DFT results

According to PBEsol ΔSCF on HSE06 geometries, a Ge atom (bonded to 4 Si at 2.39 to 2.42 Å; 3.8 Å from the defect's centre; 6.2 Å into the Si0.75Ge0.25 from the other interface) at a Ge vacancy (charge -1; spin moment 1 μB; 7.6 Å into the Si0.75Ge0.25 from the interface) in a stack of pseudomorphic Si$_{0.75}$Ge$_{0.25}$/Si(001) (remark: atoms' shifts narrowly missed their lab check; one small model of the interface) has an initial-state part of the Ge 2p shift (relative to the mean line inside the Si0.75Ge0.25 without the defect) of -0.25 eV and a final-state (screening) part of the Ge 2p shift (relative to the mean line inside the Si0.75Ge0.25 without the defect) of -0.04 eV.